Simulation summary

bare MgO(100) surface, ordered monolayer of the amine C4H11N (R-NH2 → RNH2*, R = butyl), areal density 3.25 nm⁻², 2-molecule supercell; r2SCAN+rVV10 on rev-vdW-DF2 geometries (remark: this kind of calculation missed its lab check; such changes were mostly too negative); ΔWF upon coating (vacuum-level offset, band bending not included): -1.10 eV